According to r²SCAN, Al₂Cu₂Ni₂TiHf [P4̄m2] has a mean interband ε2 from 800 to 2500 nm of 35. According to r²SCAN, Zn₅PdY₆ [Immm] has an absorption of a small sphere in water (400 to 700 nm) of 19 μm²/μm³ and an absorption of a small sphere in water (700 to 1350 nm) of 8.0 μm²/μm³.